Q: What does r²SCAN give for Mg2SrBa3S6 (space group Cm)?
A: The volume is 27.5 Å³ per atom.

Task: estimate the r²SCAN result for Sc2SrBaSe6 (space group Cm).
Answer: lattice constant a 14.45 Å, lattice constant b 5.446 Å, lattice constant c 7.818 Å, density 4.410 g/cm³, mean distance to the nearest neighbour 2.658 Å and β of the conventional cell 105.1 °

Q: What does PET-OMat-S+D3(BJ) (machine-learned potential) give for Ga4Te3Se (space group P3m1) (at 1.5 GPa)?
A: The volume is 27.2 Å³ per atom.

Task: estimate the GAM result for TiZr2HfN4 (space group Pmm2).
Answer: density of states within about 0.2 eV of the Fermi level 0.312 states/eV per atom

Task: estimate the PET-MAD-S 1.6+D3(BJ) (machine-learned potential) result for CuNa2RbO2 (space group I4/mmm).
Answer: volume 16.5 Å³ per atom

Q: What does DD-PBE0 give for PtK2Se2 (space group Immm) (+1.5% shear strain between [100] and [010])?
A: The calculated band gap is 2.20 eV.

Q: What does GGA-PBEsol give for Ca2Zn2SiGa (space group P-6m2)?
A: The density of states within about 0.2 eV of the Fermi level is 0.442 states/eV per atom, the shear modulus (Hill average) is 43.30 GPa, the Young's modulus (Hill average) is 102.8 GPa, the elastic constant C11 is 151.2 GPa, the elastic constant C12 is 29.30 GPa and the elastic constant C13 is 33.09 GPa.

Q: What does EAM (force field) give for Mo5W2Zr (space group I4/mmm)?
A: The shear modulus (Hill average) is 114.8 GPa, the Young's modulus (Hill average) is 299.9 GPa, the elastic constant C11 is 419.5 GPa, the elastic constant C12 is 187.2 GPa, the elastic constant C13 is 181.6 GPa and the elastic constant C33 is 388.9 GPa.

Task: estimate the PET-OMat-S (machine-learned potential) result for AuCuGaAl (space group Cmme).
Answer: shear modulus (Hill average) 19.89 GPa, Young's modulus (Hill average) 55.34 GPa, Poisson's ratio (Hill average) 0.391, longitudinal speed of sound in a polycrystal 3.487 km/s, transverse speed of sound in a polycrystal 1.475 km/s and elastic Debye temperature 196.1 K

Q: What does r²SCAN give for B4 ZnO (+2% uniaxial strain along [11-20], other dimensions held)?
A: The calculated band gap is 1.20 eV.
As measured, unstrained ZnO (P63mc) has a band gap of 3.2 eV (bulk).

Task: estimate the GGA-PBEsol result for ordered Sn0.625Si0.375 (space group P-43m).
Answer: Vickers hardness (empirical estimate) 4.800 GPa, longitudinal speed of sound in a polycrystal 4.463 km/s, transverse speed of sound in a polycrystal 2.553 km/s and elastic Debye temperature 275.4 K

Q: What does HSE give for Ga5N3PAs (space group Imm2)?
A: The formation energy is -0.28 eV per atom.

Q: What does GGA-PBEsol give for ordered ZnSe0.25Te0.75 (space group I-42m)?
A: The formation energy is -0.46 eV per atom.

Task: estimate the rigid-ion Morse (force field) result for SnBaLi2O4 (space group I-42m) (remark: without LO-TO splitting).
Answer: highest zone-center phonon frequency 688 cm⁻¹

Q: What does HISS give for SnIn7Au2 (space group P1) (remark: doubtful)?
A: The density of states within about 0.4 eV of the Fermi level is 0.309 states/eV per atom and the energy of mixing from AuSn4 and AuIn4 in the Ccce structure is -8.882 meV/atom.

Task: estimate the GFN1-xTB (tight binding) result for NbTiS (space group P4/nmm) (remark: doubtful: it relaxed to a cell whose proportions differ from the given one's by over 8%).
Answer: volume 15.5 Å³ per atom

Q: What does optB88-vdW give for ReRh2 (space group Cmcm)?
A: The volume is 14.2 Å³ per atom.

Q: What does r²SCAN+rVV10 give for Y2InSn (space group Amm2)?
A: The density of states within about 0.2 eV of the Fermi level is 0.656 states/eV per atom and the mean Fermi velocity is 3.942 10⁵ m/s.

Q: What does rVV10 give for TiP2O6F2 (space group P-3m1) (+1.5% biaxial strain in the (0001) plane) (remark: without LO-TO splitting)?
A: The highest zone-center phonon frequency is 1082 cm⁻¹.

Task: estimate the HISS+SOC result for Li4Cs2PSb (space group Pmm2) (remark: without LO-TO splitting).
Answer: highest zone-center phonon frequency 461 cm⁻¹

Task: estimate the r²SCAN result for CuBa2O3 (space group Immm) (-0.75% biaxial strain in the (001) plane).
Answer: calculated band gap 0.00 eV

Q: What does SevenNet-0 (machine-learned potential) give for KSnO3 (space group P4mm)?
A: The formation energy is -1.29 eV per atom.

Task: estimate the PBEsol+DMFT result for RhZn2Ga (space group P63/mmc).
Answer: largest lasting moment of a d shell in the paramagnet 0.034 μB, largest instantaneous moment of a d shell 1.061 μB and mass enhancement of the quasiparticles 1.034

Q: What does DD-RSH-CAM give for KAl2NbO6 (space group R3)?
A: The calculated smallest direct gap is 6.239 eV.

Task: estimate the r²SCAN result for Zn3Hg2S4Se (space group R3m).
Answer: volume 22.6 Å³ per atom

Q: What does MACE-MPA-0 (machine-learned potential) give for InTa3 (space group Pm-3n)?
A: The formation energy is 0.14 eV per atom.

Q: What does r²SCAN give for GaHg2CuTe4 (space group Cm)?
A: The lowest optical phonon at the zone centre (negative if imaginary) is 19.07 cm⁻¹.

Task: estimate the HSE result for Ta2AlScO8 (space group Imm2).
Answer: lowest optical phonon at the zone centre (negative if imaginary) 95.70 cm⁻¹

Q: What does r²SCAN give for PbSi3CGe3 (space group Pmm2)?
A: The density is 5.323 g/cm³, the mean distance to the nearest neighbour is 2.185 Å, the lattice constant a is 3.889 Å, the lattice constant b is 7.626 Å, the lattice constant c is 5.484 Å and the mean distance from the Pb site to its 2 nearest neighbours is 2.379 Å.

Task: estimate the GGA-PBEsol result for AlNaAsH (space group P63mc) (+2% uniaxial strain along [11-20], other dimensions held).
Answer: energy relative to the unstrained cell 2.194 meV/atom and uniaxial stress, positive in tension 1.875 GPa

Task: estimate the r²SCAN result for Au3Hf2Mg (space group P4/mmm) (at 10 GPa).
Answer: density of states within about 0.2 eV of the Fermi level 0.671 states/eV per atom

Q: What does BEEF-vdW give for Zn2PtSi (space group P63/mmc) (on the lattice of PtZn2Al)?
A: The density of states within about 0.2 eV of the Fermi level is 0.237 states/eV per atom.